Relaxed structures from a DFT study of Ir(PF3)4 adsorbed on Ir(111) precovered with 3.7 N per nm²

They can include metastable forms and reference structures, such as a clean host or a free molecule. Learned potentials proposed many of the starting structures, and made any amorphous part.

A slab (F12Ir151N6P4), relaxed in rev-vdW-DF2 with the first 100 atoms held:
173
Lattice="13.643 0 0 -6.8215 11.8152 0 0 0 30" pbc="T T F"
Ir 1.364 0.788 6
Ir 4.093 0.788 6
Ir 6.821 0.788 6
Ir 9.55 0.788 6
Ir 12.279 0.788 6
Ir 0 3.151 6
Ir 2.729 3.151 6
Ir 5.457 3.151 6
Ir 8.186 3.151 6
Ir 10.914 3.151 6
Ir -1.364 5.514 6
Ir 1.364 5.514 6
Ir 4.093 5.514 6
Ir 6.822 5.514 6
Ir 9.55 5.514 6
Ir -2.729 7.877 6
Ir 0 7.877 6
Ir 2.729 7.877 6
Ir 5.457 7.877 6
Ir 8.186 7.877 6
Ir -4.093 10.24 6
Ir -1.364 10.24 6
Ir 1.364 10.24 6
Ir 4.093 10.24 6
Ir 6.822 10.24 6
Ir 0 0 8.228
Ir 2.729 0 8.228
Ir 5.457 0 8.228
Ir 8.186 0 8.228
Ir 10.914 0 8.228
Ir -1.364 2.363 8.228
Ir 1.364 2.363 8.228
Ir 4.093 2.363 8.228
Ir 6.822 2.363 8.228
Ir 9.55 2.363 8.228
Ir -2.729 4.726 8.228
Ir 0 4.726 8.228
Ir 2.729 4.726 8.228
Ir 5.457 4.726 8.228
Ir 8.186 4.726 8.228
Ir -4.093 7.089 8.228
Ir -1.364 7.089 8.228
Ir 1.364 7.089 8.228
Ir 4.093 7.089 8.228
Ir 6.821 7.089 8.228
Ir -5.457 9.452 8.228
Ir -2.729 9.452 8.228
Ir 0 9.452 8.228
Ir 2.729 9.452 8.228
Ir 5.457 9.452 8.228
Ir 0 1.575 10.456
Ir 2.729 1.575 10.456
Ir 5.457 1.575 10.456
Ir 8.186 1.575 10.456
Ir 10.914 1.575 10.456
Ir -1.364 3.938 10.456
Ir 1.364 3.938 10.456
Ir 4.093 3.938 10.456
Ir 6.822 3.938 10.456
Ir 9.55 3.938 10.456
Ir -2.729 6.301 10.456
Ir 0 6.301 10.456
Ir 2.729 6.301 10.456
Ir 5.457 6.301 10.456
Ir 8.186 6.301 10.456
Ir -4.093 8.665 10.456
Ir -1.364 8.665 10.456
Ir 1.364 8.665 10.456
Ir 4.093 8.665 10.456
Ir 6.821 8.665 10.456
Ir -5.457 11.027 10.456
Ir -2.729 11.027 10.456
Ir 0 11.027 10.456
Ir 2.729 11.027 10.456
Ir 5.457 11.027 10.456
Ir 1.364 0.788 12.684
Ir 4.093 0.788 12.684
Ir 6.821 0.788 12.684
Ir 9.55 0.788 12.684
Ir 12.279 0.788 12.684
Ir 0 3.151 12.684
Ir 2.729 3.151 12.684
Ir 5.457 3.151 12.684
Ir 8.186 3.151 12.684
Ir 10.914 3.151 12.684
Ir -1.364 5.514 12.684
Ir 1.364 5.514 12.684
Ir 4.093 5.514 12.684
Ir 6.822 5.514 12.684
Ir 9.55 5.514 12.684
Ir -2.729 7.877 12.684
Ir 0 7.877 12.684
Ir 2.729 7.877 12.684
Ir 5.457 7.877 12.684
Ir 8.186 7.877 12.684
Ir -4.093 10.24 12.684
Ir -1.364 10.24 12.684
Ir 1.364 10.24 12.684
Ir 4.093 10.24 12.684
Ir 6.822 10.24 12.684
Ir 10.92 0 14.85
Ir 6.82 2.365 14.847
Ir 2.724 4.718 14.837
Ir -1.363 7.1 14.849
Ir -0.007 9.446 14.849
Ir -0.001 0.014 14.917
Ir -1.35 2.342 14.904
Ir 1.374 2.353 14.933
Ir 4.085 2.363 14.909
Ir 9.539 2.366 14.91
Ir -2.735 4.735 14.905
Ir 0.002 4.731 14.915
Ir 5.466 4.714 14.923
Ir 8.186 4.725 14.858
Ir -4.088 7.103 14.912
Ir 1.356 7.09 14.909
Ir 4.096 7.078 14.871
Ir 6.835 7.089 14.887
Ir -2.726 9.446 14.95
Ir 8.166 9.45 14.946
Ir 2.734 9.459 14.907
Ir 5.466 9.453 14.921
Ir -4.098 11.805 14.905
Ir -1.364 11.808 14.909
Ir 1.364 11.811 14.92
Ir 5.45 6.302 17.023
Ir 5.442 1.548 17.121
Ir 8.199 1.543 17.141
Ir 0.024 1.591 17.116
Ir 10.9 1.64 17.129
Ir -1.375 3.904 17.068
Ir 1.312 3.925 17.132
Ir 4.11 3.938 17.124
Ir -2.744 6.305 17.144
Ir 0.015 6.267 17.14
Ir 8.212 6.338 17.138
Ir 2.717 6.358 17.142
Ir 4.079 8.609 17.065
Ir -5.481 11.011 17.139
Ir -2.752 11.012 17.118
Ir 0.011 11.023 17.128
Ir 2.729 11.025 17.142
Ir 5.524 10.985 17.136
Ir 2.764 1.573 17.208
Ir 9.619 3.94 17.163
Ir 6.784 3.97 17.225
Ir -4.112 8.704 17.156
Ir -1.405 8.688 17.236
Ir 1.448 8.66 17.164
Ir 6.795 8.621 17.343
N 10.97 0.005 18.212
N 2.713 4.735 18.237
N 6.837 2.254 18.29
N 8.289 4.778 18.297
N -1.344 6.974 18.301
N 0.112 9.478 18.301
F -0.15 1.595 19.075
P 3.001 1.167 19.373
P 6.556 8.065 19.422
Ir -4.134 10.754 19.409
F 5.761 6.758 19.818
F 4.382 1.56 20.06
F 7.826 7.768 20.293
F 2.119 2.025 20.362
F 5.789 9.039 20.382
F -1.072 10.847 20.593
F -1.996 8.639 20.701
P -2.457 10.134 20.725
F 6.684 11.471 21.017
P -5.504 10.937 21.162
F 7.888 9.716 22.119
F 1.822 0.123 22.261
F -2.633 10.286 22.282

A slab (F12Ir151N6P4), relaxed in rev-vdW-DF2 with the first 100 atoms held:
173
Lattice="13.643 0 0 -6.8215 11.8152 0 0 0 30" pbc="T T F"
Ir 1.364 0.788 6
Ir 4.093 0.788 6
Ir 6.821 0.788 6
Ir 9.55 0.788 6
Ir 12.279 0.788 6
Ir 0 3.151 6
Ir 2.729 3.151 6
Ir 5.457 3.151 6
Ir 8.186 3.151 6
Ir 10.914 3.151 6
Ir -1.364 5.514 6
Ir 1.364 5.514 6
Ir 4.093 5.514 6
Ir 6.822 5.514 6
Ir 9.55 5.514 6
Ir -2.729 7.877 6
Ir 0 7.877 6
Ir 2.729 7.877 6
Ir 5.457 7.877 6
Ir 8.186 7.877 6
Ir -4.093 10.24 6
Ir -1.364 10.24 6
Ir 1.364 10.24 6
Ir 4.093 10.24 6
Ir 6.822 10.24 6
Ir 0 0 8.228
Ir 2.729 0 8.228
Ir 5.457 0 8.228
Ir 8.186 0 8.228
Ir 10.914 0 8.228
Ir -1.364 2.363 8.228
Ir 1.364 2.363 8.228
Ir 4.093 2.363 8.228
Ir 6.822 2.363 8.228
Ir 9.55 2.363 8.228
Ir -2.729 4.726 8.228
Ir 0 4.726 8.228
Ir 2.729 4.726 8.228
Ir 5.457 4.726 8.228
Ir 8.186 4.726 8.228
Ir -4.093 7.089 8.228
Ir -1.364 7.089 8.228
Ir 1.364 7.089 8.228
Ir 4.093 7.089 8.228
Ir 6.821 7.089 8.228
Ir -5.457 9.452 8.228
Ir -2.729 9.452 8.228
Ir 0 9.452 8.228
Ir 2.729 9.452 8.228
Ir 5.457 9.452 8.228
Ir 0 1.575 10.456
Ir 2.729 1.575 10.456
Ir 5.457 1.575 10.456
Ir 8.186 1.575 10.456
Ir 10.914 1.575 10.456
Ir -1.364 3.938 10.456
Ir 1.364 3.938 10.456
Ir 4.093 3.938 10.456
Ir 6.822 3.938 10.456
Ir 9.55 3.938 10.456
Ir -2.729 6.301 10.456
Ir 0 6.301 10.456
Ir 2.729 6.301 10.456
Ir 5.457 6.301 10.456
Ir 8.186 6.301 10.456
Ir -4.093 8.665 10.456
Ir -1.364 8.665 10.456
Ir 1.364 8.665 10.456
Ir 4.093 8.665 10.456
Ir 6.821 8.665 10.456
Ir -5.457 11.027 10.456
Ir -2.729 11.027 10.456
Ir 0 11.027 10.456
Ir 2.729 11.027 10.456
Ir 5.457 11.027 10.456
Ir 1.364 0.788 12.684
Ir 4.093 0.788 12.684
Ir 6.821 0.788 12.684
Ir 9.55 0.788 12.684
Ir 12.279 0.788 12.684
Ir 0 3.151 12.684
Ir 2.729 3.151 12.684
Ir 5.457 3.151 12.684
Ir 8.186 3.151 12.684
Ir 10.914 3.151 12.684
Ir -1.364 5.514 12.684
Ir 1.364 5.514 12.684
Ir 4.093 5.514 12.684
Ir 6.822 5.514 12.684
Ir 9.55 5.514 12.684
Ir -2.729 7.877 12.684
Ir 0 7.877 12.684
Ir 2.729 7.877 12.684
Ir 5.457 7.877 12.684
Ir 8.186 7.877 12.684
Ir -4.093 10.24 12.684
Ir -1.364 10.24 12.684
Ir 1.364 10.24 12.684
Ir 4.093 10.24 12.684
Ir 6.822 10.24 12.684
Ir 0.001 4.726 14.844
Ir 4.09 7.089 14.838
Ir -0.002 9.456 14.849
Ir 4.094 11.813 14.847
Ir 2.732 0.003 14.866
Ir 13.638 -0.001 14.9
Ir 4.094 2.344 14.888
Ir -1.365 2.362 14.906
Ir 1.355 2.367 14.894
Ir 6.82 2.366 14.901
Ir 9.542 2.36 14.915
Ir -2.73 4.727 14.913
Ir 2.732 4.726 14.915
Ir 5.455 4.725 14.917
Ir 8.18 4.724 14.853
Ir -1.35 7.09 14.907
Ir 1.364 7.084 14.922
Ir 6.818 7.086 14.914
Ir 9.546 7.079 14.884
Ir 5.455 9.448 14.912
Ir -5.444 9.467 14.889
Ir -2.719 9.475 14.928
Ir 2.733 9.453 14.922
Ir -1.378 11.811 14.939
Ir 1.369 11.804 14.904
Ir 0.001 1.571 17.047
Ir 2.705 1.61 17.111
Ir 8.161 1.552 17.062
Ir 4.091 3.895 17.074
Ir -2.733 6.338 17.063
Ir 0.006 6.29 17.137
Ir 5.493 6.285 17.146
Ir -4.089 8.617 17.075
Ir 1.387 8.644 17.135
Ir 4.095 8.68 17.146
Ir 6.871 8.69 17.076
Ir 2.738 11.022 17.133
Ir 0.013 11.072 17.137
Ir 5.499 1.601 17.22
Ir 10.911 1.635 17.161
Ir -1.419 3.909 17.159
Ir 1.425 3.9 17.154
Ir 6.78 3.929 17.154
Ir 9.592 3.913 17.16
Ir 2.713 6.289 17.15
Ir 8.179 6.362 17.156
Ir -1.425 8.62 17.151
Ir -5.492 11.016 17.164
Ir 5.521 10.989 17.161
Ir -2.719 10.998 17.272
N 8.191 4.733 18.247
N -0.009 9.434 18.219
N 10.947 0.006 18.255
N 0.007 4.69 18.256
N 4.115 7.075 18.261
N 2.684 0.062 18.37
P 5.243 1.426 19.494
F 3.942 2.585 19.634
F 6.606 0.356 19.738
Ir -3.095 11.434 20.106
F 7.723 9.523 20.159
F -3.942 8.132 20.274
F 5.979 2.352 20.569
P -4.42 9.589 20.6
F 1.557 1.878 20.989
F -0.298 9.803 21.02
P -1.479 10.69 21.498
P 2.692 0.976 21.562
F -4.649 9.394 22.14
F 3.515 2.018 22.378
F -0.729 11.738 22.376
F -1.991 9.753 22.655
F 1.9 0.322 22.751

A slab (F12Ir151N6P4), relaxed in rev-vdW-DF2 with the first 100 atoms held:
173
Lattice="13.643 0 0 -6.8215 11.8152 0 0 0 30" pbc="T T F"
Ir 1.364 0.788 6
Ir 4.093 0.788 6
Ir 6.821 0.788 6
Ir 9.55 0.788 6
Ir 12.279 0.788 6
Ir 0 3.151 6
Ir 2.729 3.151 6
Ir 5.457 3.151 6
Ir 8.186 3.151 6
Ir 10.914 3.151 6
Ir -1.364 5.514 6
Ir 1.364 5.514 6
Ir 4.093 5.514 6
Ir 6.822 5.514 6
Ir 9.55 5.514 6
Ir -2.729 7.877 6
Ir 0 7.877 6
Ir 2.729 7.877 6
Ir 5.457 7.877 6
Ir 8.186 7.877 6
Ir -4.093 10.24 6
Ir -1.364 10.24 6
Ir 1.364 10.24 6
Ir 4.093 10.24 6
Ir 6.822 10.24 6
Ir 0 0 8.228
Ir 2.729 0 8.228
Ir 5.457 0 8.228
Ir 8.186 0 8.228
Ir 10.914 0 8.228
Ir -1.364 2.363 8.228
Ir 1.364 2.363 8.228
Ir 4.093 2.363 8.228
Ir 6.822 2.363 8.228
Ir 9.55 2.363 8.228
Ir -2.729 4.726 8.228
Ir 0 4.726 8.228
Ir 2.729 4.726 8.228
Ir 5.457 4.726 8.228
Ir 8.186 4.726 8.228
Ir -4.093 7.089 8.228
Ir -1.364 7.089 8.228
Ir 1.364 7.089 8.228
Ir 4.093 7.089 8.228
Ir 6.821 7.089 8.228
Ir -5.457 9.452 8.228
Ir -2.729 9.452 8.228
Ir 0 9.452 8.228
Ir 2.729 9.452 8.228
Ir 5.457 9.452 8.228
Ir 0 1.575 10.456
Ir 2.729 1.575 10.456
Ir 5.457 1.575 10.456
Ir 8.186 1.575 10.456
Ir 10.914 1.575 10.456
Ir -1.364 3.938 10.456
Ir 1.364 3.938 10.456
Ir 4.093 3.938 10.456
Ir 6.822 3.938 10.456
Ir 9.55 3.938 10.456
Ir -2.729 6.301 10.456
Ir 0 6.301 10.456
Ir 2.729 6.301 10.456
Ir 5.457 6.301 10.456
Ir 8.186 6.301 10.456
Ir -4.093 8.665 10.456
Ir -1.364 8.665 10.456
Ir 1.364 8.665 10.456
Ir 4.093 8.665 10.456
Ir 6.821 8.665 10.456
Ir -5.457 11.027 10.456
Ir -2.729 11.027 10.456
Ir 0 11.027 10.456
Ir 2.729 11.027 10.456
Ir 5.457 11.027 10.456
Ir 1.364 0.788 12.684
Ir 4.093 0.788 12.684
Ir 6.821 0.788 12.684
Ir 9.55 0.788 12.684
Ir 12.279 0.788 12.684
Ir 0 3.151 12.684
Ir 2.729 3.151 12.684
Ir 5.457 3.151 12.684
Ir 8.186 3.151 12.684
Ir 10.914 3.151 12.684
Ir -1.364 5.514 12.684
Ir 1.364 5.514 12.684
Ir 4.093 5.514 12.684
Ir 6.822 5.514 12.684
Ir 9.55 5.514 12.684
Ir -2.729 7.877 12.684
Ir 0 7.877 12.684
Ir 2.729 7.877 12.684
Ir 5.457 7.877 12.684
Ir 8.186 7.877 12.684
Ir -4.093 10.24 12.684
Ir -1.364 10.24 12.684
Ir 1.364 10.24 12.684
Ir 4.093 10.24 12.684
Ir 6.822 10.24 12.684
Ir -1.358 2.362 14.843
Ir 2.728 4.72 14.845
Ir 8.186 4.725 14.843
Ir -1.361 7.096 14.846
Ir 5.462 9.456 14.844
Ir 2.739 0.008 14.895
Ir 10.934 0 14.898
Ir 1.368 2.369 14.912
Ir 6.811 2.36 14.903
Ir 9.549 2.372 14.907
Ir 0.007 4.716 14.925
Ir 5.451 4.715 14.899
Ir 10.914 4.724 14.917
Ir -4.085 7.091 14.905
Ir 1.353 7.089 14.911
Ir 4.092 7.086 14.895
Ir 6.82 7.088 14.9
Ir -2.714 9.447 14.923
Ir -5.461 9.477 14.905
Ir -0.009 9.451 14.861
Ir 2.727 9.456 14.904
Ir -6.805 11.801 14.933
Ir 1.346 11.812 14.878
Ir 5.45 0.011 14.952
Ir 4.101 2.35 14.952
Ir 5.459 6.298 17.043
Ir 8.206 1.521 17.056
Ir 10.857 1.545 17.15
Ir 0.043 1.552 17.145
Ir 2.707 1.559 17.115
Ir -1.373 3.942 17.143
Ir 1.362 3.933 17.134
Ir 4.141 3.915 17.145
Ir 6.784 3.938 17.13
Ir 9.557 3.931 17.133
Ir -2.74 6.294 17.145
Ir 0.003 6.266 17.149
Ir 2.718 6.365 17.141
Ir 8.195 6.368 17.144
Ir 4.035 8.627 17.136
Ir 6.87 8.626 17.123
Ir -4.118 8.677 17.068
Ir 1.427 8.662 17.149
Ir -2.743 11.015 17.102
Ir 5.446 11.032 17.112
Ir 2.725 11.073 17.057
Ir -1.409 8.703 17.229
Ir 0.003 11.092 17.16
Ir -5.442 11.044 17.307
Ir 5.492 1.602 17.554
N 12.274 2.332 18.248
N 2.749 4.737 18.243
N 8.192 4.743 18.243
N 5.444 9.414 18.21
N -1.357 7.001 18.306
N 0.108 9.513 18.275
Ir 3.102 0.192 19.353
P 6.189 2.124 19.553
P -5.646 10.917 19.821
F 7.725 1.978 19.884
F 7.816 9.344 19.91
F 6.542 11.539 19.908
F 5.968 3.575 20.104
F -1.036 10.538 20.6
F 1.093 2.369 20.722
F 3.323 3.196 20.663
F -2.95 9.132 20.691
P -2.59 10.66 20.719
P 2.565 1.829 20.753
F 5.698 1.387 20.863
F -5.537 10.985 21.449
F 2.703 1.599 22.296
F -2.681 10.898 22.264

A slab (F12Ir151N6P4), relaxed in rev-vdW-DF2 with the first 100 atoms held:
173
Lattice="13.643 0 0 -6.8215 11.8152 0 0 0 30" pbc="T T F"
Ir 1.364 0.788 6
Ir 4.093 0.788 6
Ir 6.821 0.788 6
Ir 9.55 0.788 6
Ir 12.279 0.788 6
Ir 0 3.151 6
Ir 2.729 3.151 6
Ir 5.457 3.151 6
Ir 8.186 3.151 6
Ir 10.914 3.151 6
Ir -1.364 5.514 6
Ir 1.364 5.514 6
Ir 4.093 5.514 6
Ir 6.822 5.514 6
Ir 9.55 5.514 6
Ir -2.729 7.877 6
Ir 0 7.877 6
Ir 2.729 7.877 6
Ir 5.457 7.877 6
Ir 8.186 7.877 6
Ir -4.093 10.24 6
Ir -1.364 10.24 6
Ir 1.364 10.24 6
Ir 4.093 10.24 6
Ir 6.822 10.24 6
Ir 0 0 8.228
Ir 2.729 0 8.228
Ir 5.457 0 8.228
Ir 8.186 0 8.228
Ir 10.914 0 8.228
Ir -1.364 2.363 8.228
Ir 1.364 2.363 8.228
Ir 4.093 2.363 8.228
Ir 6.822 2.363 8.228
Ir 9.55 2.363 8.228
Ir -2.729 4.726 8.228
Ir 0 4.726 8.228
Ir 2.729 4.726 8.228
Ir 5.457 4.726 8.228
Ir 8.186 4.726 8.228
Ir -4.093 7.089 8.228
Ir -1.364 7.089 8.228
Ir 1.364 7.089 8.228
Ir 4.093 7.089 8.228
Ir 6.821 7.089 8.228
Ir -5.457 9.452 8.228
Ir -2.729 9.452 8.228
Ir 0 9.452 8.228
Ir 2.729 9.452 8.228
Ir 5.457 9.452 8.228
Ir 0 1.575 10.456
Ir 2.729 1.575 10.456
Ir 5.457 1.575 10.456
Ir 8.186 1.575 10.456
Ir 10.914 1.575 10.456
Ir -1.364 3.938 10.456
Ir 1.364 3.938 10.456
Ir 4.093 3.938 10.456
Ir 6.822 3.938 10.456
Ir 9.55 3.938 10.456
Ir -2.729 6.301 10.456
Ir 0 6.301 10.456
Ir 2.729 6.301 10.456
Ir 5.457 6.301 10.456
Ir 8.186 6.301 10.456
Ir -4.093 8.665 10.456
Ir -1.364 8.665 10.456
Ir 1.364 8.665 10.456
Ir 4.093 8.665 10.456
Ir 6.821 8.665 10.456
Ir -5.457 11.027 10.456
Ir -2.729 11.027 10.456
Ir 0 11.027 10.456
Ir 2.729 11.027 10.456
Ir 5.457 11.027 10.456
Ir 1.364 0.788 12.684
Ir 4.093 0.788 12.684
Ir 6.821 0.788 12.684
Ir 9.55 0.788 12.684
Ir 12.279 0.788 12.684
Ir 0 3.151 12.684
Ir 2.729 3.151 12.684
Ir 5.457 3.151 12.684
Ir 8.186 3.151 12.684
Ir 10.914 3.151 12.684
Ir -1.364 5.514 12.684
Ir 1.364 5.514 12.684
Ir 4.093 5.514 12.684
Ir 6.822 5.514 12.684
Ir 9.55 5.514 12.684
Ir -2.729 7.877 12.684
Ir 0 7.877 12.684
Ir 2.729 7.877 12.684
Ir 5.457 7.877 12.684
Ir 8.186 7.877 12.684
Ir -4.093 10.24 12.684
Ir -1.364 10.24 12.684
Ir 1.364 10.24 12.684
Ir 4.093 10.24 12.684
Ir 6.822 10.24 12.684
Ir -1.359 2.362 14.847
Ir 2.727 4.717 14.848
Ir 8.185 4.723 14.844
Ir -1.364 7.096 14.845
Ir 5.464 9.457 14.844
Ir 2.735 0.006 14.902
Ir 10.936 0.001 14.9
Ir 1.372 2.361 14.921
Ir 4.086 2.358 14.918
Ir 6.816 2.362 14.904
Ir 9.548 2.371 14.909
Ir 0.004 4.715 14.923
Ir 5.455 4.718 14.902
Ir 10.911 4.722 14.92
Ir -4.087 7.09 14.908
Ir 1.35 7.089 14.906
Ir 4.094 7.087 14.892
Ir 6.822 7.088 14.901
Ir -5.461 9.477 14.912
Ir -2.719 9.453 14.932
Ir -0.013 9.451 14.86
Ir 2.728 9.458 14.902
Ir -6.803 11.799 14.948
Ir -1.374 11.808 14.922
Ir 1.351 11.811 14.877
Ir 5.46 6.294 17.045
Ir 2.708 1.528 17.138
Ir 8.202 1.526 17.07
Ir -1.378 3.94 17.144
Ir 1.35 3.929 17.126
Ir 4.136 3.917 17.13
Ir 6.775 3.921 17.148
Ir 9.548 3.929 17.14
Ir -2.744 6.292 17.146
Ir -0.004 6.266 17.149
Ir 2.713 6.375 17.124
Ir 8.194 6.365 17.148
Ir 4.03 8.627 17.123
Ir 6.864 8.623 17.118
Ir -4.123 8.672 17.077
Ir 1.427 8.657 17.14
Ir -2.771 11.027 17.13
Ir 5.442 11.031 17.11
Ir 0.003 11.081 17.134
Ir 2.723 11.08 17.057
Ir 10.855 1.544 17.159
Ir 0.046 1.55 17.16
Ir 5.498 1.602 17.197
Ir -1.417 8.7 17.223
Ir -5.434 11.047 17.396
N 8.167 4.738 18.247
N 2.735 4.761 18.209
N 5.431 9.407 18.201
N 12.275 2.33 18.254
N -1.362 7.002 18.307
N 0.11 9.5 18.254
Ir 3.064 0.188 19.505
P 5.187 1.432 19.471
F 6.103 0 19.689
F 4.369 2.934 19.663
F 7.705 9.233 19.887
P -5.793 10.812 19.859
F 6.392 11.431 19.889
F 1.841 3.18 20.38
F -1.717 9.511 20.44
F 6.103 1.988 20.658
P 2.29 1.792 20.928
P -2.74 10.567 20.955
F -5.763 10.831 21.471
F 1.02 1.524 21.804
F -3.592 9.584 21.826
F 3.264 2.233 22.067
F -1.912 11.232 22.103

A slab (F12Ir151N6P4), relaxed in rev-vdW-DF2 with the first 100 atoms held:
173
Lattice="13.643 0 0 -6.8215 11.8152 0 0 0 30" pbc="T T F"
Ir 1.364 0.788 6
Ir 4.093 0.788 6
Ir 6.821 0.788 6
Ir 9.55 0.788 6
Ir 12.279 0.788 6
Ir 0 3.151 6
Ir 2.729 3.151 6
Ir 5.457 3.151 6
Ir 8.186 3.151 6
Ir 10.914 3.151 6
Ir -1.364 5.514 6
Ir 1.364 5.514 6
Ir 4.093 5.514 6
Ir 6.822 5.514 6
Ir 9.55 5.514 6
Ir -2.729 7.877 6
Ir 0 7.877 6
Ir 2.729 7.877 6
Ir 5.457 7.877 6
Ir 8.186 7.877 6
Ir -4.093 10.24 6
Ir -1.364 10.24 6
Ir 1.364 10.24 6
Ir 4.093 10.24 6
Ir 6.822 10.24 6
Ir 0 0 8.228
Ir 2.729 0 8.228
Ir 5.457 0 8.228
Ir 8.186 0 8.228
Ir 10.914 0 8.228
Ir -1.364 2.363 8.228
Ir 1.364 2.363 8.228
Ir 4.093 2.363 8.228
Ir 6.822 2.363 8.228
Ir 9.55 2.363 8.228
Ir -2.729 4.726 8.228
Ir 0 4.726 8.228
Ir 2.729 4.726 8.228
Ir 5.457 4.726 8.228
Ir 8.186 4.726 8.228
Ir -4.093 7.089 8.228
Ir -1.364 7.089 8.228
Ir 1.364 7.089 8.228
Ir 4.093 7.089 8.228
Ir 6.821 7.089 8.228
Ir -5.457 9.452 8.228
Ir -2.729 9.452 8.228
Ir 0 9.452 8.228
Ir 2.729 9.452 8.228
Ir 5.457 9.452 8.228
Ir 0 1.575 10.456
Ir 2.729 1.575 10.456
Ir 5.457 1.575 10.456
Ir 8.186 1.575 10.456
Ir 10.914 1.575 10.456
Ir -1.364 3.938 10.456
Ir 1.364 3.938 10.456
Ir 4.093 3.938 10.456
Ir 6.822 3.938 10.456
Ir 9.55 3.938 10.456
Ir -2.729 6.301 10.456
Ir 0 6.301 10.456
Ir 2.729 6.301 10.456
Ir 5.457 6.301 10.456
Ir 8.186 6.301 10.456
Ir -4.093 8.665 10.456
Ir -1.364 8.665 10.456
Ir 1.364 8.665 10.456
Ir 4.093 8.665 10.456
Ir 6.821 8.665 10.456
Ir -5.457 11.027 10.456
Ir -2.729 11.027 10.456
Ir 0 11.027 10.456
Ir 2.729 11.027 10.456
Ir 5.457 11.027 10.456
Ir 1.364 0.788 12.684
Ir 4.093 0.788 12.684
Ir 6.821 0.788 12.684
Ir 9.55 0.788 12.684
Ir 12.279 0.788 12.684
Ir 0 3.151 12.684
Ir 2.729 3.151 12.684
Ir 5.457 3.151 12.684
Ir 8.186 3.151 12.684
Ir 10.914 3.151 12.684
Ir -1.364 5.514 12.684
Ir 1.364 5.514 12.684
Ir 4.093 5.514 12.684
Ir 6.822 5.514 12.684
Ir 9.55 5.514 12.684
Ir -2.729 7.877 12.684
Ir 0 7.877 12.684
Ir 2.729 7.877 12.684
Ir 5.457 7.877 12.684
Ir 8.186 7.877 12.684
Ir -4.093 10.24 12.684
Ir -1.364 10.24 12.684
Ir 1.364 10.24 12.684
Ir 4.093 10.24 12.684
Ir 6.822 10.24 12.684
Ir 10.909 0.017 14.837
Ir 1.373 2.358 14.845
Ir 1.363 7.089 14.828
Ir -2.739 9.458 14.845
Ir -0.001 0.004 14.913
Ir 2.729 -0.001 14.933
Ir 5.457 0.005 14.919
Ir 8.199 0.019 14.901
Ir 4.098 2.362 14.852
Ir 12.27 2.361 14.917
Ir 0.008 4.724 14.903
Ir 2.73 4.712 14.907
Ir 5.47 4.707 14.918
Ir 8.195 4.7 14.943
Ir 10.897 4.719 14.886
Ir -4.101 7.102 14.901
Ir -1.368 7.092 14.894
Ir 4.089 7.087 14.882
Ir 6.834 7.08 14.904
Ir -0.001 9.448 14.899
Ir -5.453 9.452 14.85
Ir 2.735 9.456 14.901
Ir 5.461 9.463 14.893
Ir 6.836 2.384 14.976
Ir 9.525 2.371 14.975
Ir -1.362 3.963 17.038
Ir -2.731 6.306 17.046
Ir 5.416 6.347 17.047
Ir 4.113 8.652 17.047
Ir 0.023 11.002 17.041
Ir -0.018 1.565 17.139
Ir 5.45 1.562 17.142
Ir 10.918 1.6 17.145
Ir 1.34 3.966 17.133
Ir 4.097 3.984 17.13
Ir -0.038 6.299 17.125
Ir 2.757 6.272 17.129
Ir 8.226 6.309 17.069
Ir -1.349 8.644 17.127
Ir 6.761 8.646 17.144
Ir 1.369 8.695 17.127
Ir -5.501 11.035 17.146
Ir -2.715 11.046 17.148
Ir 2.691 10.992 17.124
Ir 5.46 11.014 17.134
Ir 2.713 1.526 17.225
Ir -4.097 8.613 17.241
Ir 8.099 1.514 17.375
Ir 9.647 3.967 17.381
Ir 6.806 4.069 17.371
N 1.372 7.085 18.244
N 1.255 2.438 18.306
N 4.156 2.429 18.296
N -2.624 9.504 18.301
N 8.079 9.474 18.302
N 4.078 11.791 18.251
F -1.564 4.308 19.317
F 5.341 6.019 19.345
F 0.329 11.06 19.322
P 6.531 4.819 19.544
P 7.628 0.87 19.56
Ir 8.209 3.156 19.596
P 10.448 3.869 19.559
F 7.418 5.938 20.249
F 6.256 1.054 20.34
F 11.011 2.596 20.329
F 8.652 0.339 20.649
F 5.611 4.216 20.69
F 10.374 5.013 20.657
P 8.202 3.163 21.797
F 8.094 4.534 22.547
F 7.075 2.394 22.565
F 9.437 2.579 22.563
